Calculations on the (110) surface of CaSO4 (F-43m) (9.0 Å film) with PBEsol yield a surface formation energy of 0.40 J/m^2.
Calculations on the (010) surface of Li2TiO3 (Immm) (7.9 Å film) with PBEsol yield an ionization energy of 6.06 eV.